Computed values

- zinc-blende GaN [F-43m]: DFT (LDA) calculated electronic band gap 2.08 eV; vs experiment: band gap = 3.27 eV (sphalerite)
- rhombohedral PbCdSeTe [No. 160]: DFT-HSE06 calculated electronic band gap 0.63 eV